Computed values

Crystal & Space group & Method & Electronic density of states near the Fermi level (within about 0.4 eV) [states/eV per atom] \\
\hline
Zr2N2Te & P-3m1 & HSE & 0.079 \\